DFT results

| compound | space group | case | method | remark | result |
|---|---|---|---|---|---|
| ruthenium | P6_3/mmc, #194 | cleavage along a (0001) plane doped with Ir at Ru sites, 3.95 Ir per nm² or 1 per 4 primitive cells of the plane, neutral cell, cut between atomic planes 2.13 Å apart | PBEsol on rescaled r²SCAN geometries | not checked against measurements | rigid ΔW_sep per Ir atom (doped minus pure crystal) -0.28 eV; σ_max of the rigid traction–separation curve (estimated at the r²SCAN peak position) 41.8 GPa; relative change in cohesive strength vs. the pure crystal (estimated at the r2SCAN peak-stress separation) -0.8 % |
| one Cd atom on substrate-free monolayer 1H-MoTe2 with one vacant Mo site | - | - | r²SCAN+rVV10 | this method missed its lab check | binding energy at the most stable site, relative to the free atom (positive = bound) 1.80 eV; ΔETS for atom permeation, referenced to the gas-phase atom -0.18 eV; relative energy of the deepest site (zero: Cd atom in its bulk) -0.47 eV; relative energy of the pass-through transition state (zero: Cd atom in its bulk) 1.15 eV; energy change from an adatom on the pristine sheet to the most stable site -1.55 eV; transition-state energy for passing through the sheet, relative to an adatom on the pristine sheet 0.07 eV |
| the reaction HfCp2Cl2* → HfCpCl2* + (Cp)* on Si-terminated HfSi(210) (axes b < c < a) | - | - | RPBE//rev-vdW-DF2 | DFT didn't follow the whole path | activation energy from the adsorbed reactant 1.03 eV; transition-state level on the energy profile, with the gas-phase reactant as zero 0.82 eV |
| h-boron nitride | P6_3/mmc, #194 | N_{B}-C_{B}, at the measured lattice, charge 0, spin 1/2, about C1 symmetry, nucleus: N with 1 N at 1.40 Å and 2 B at 1.43 to 1.47 Å, 1.4 Å from the atom with the most spin | r²SCAN on HSE06 geometries | in a test radical the isotropic part was over 25% off the all-electron value | a_iso(¹⁴N) -0.56 MHz; ¹⁴N anisotropic hyperfine constant b (A∥ = a + 2b) 2.48 MHz |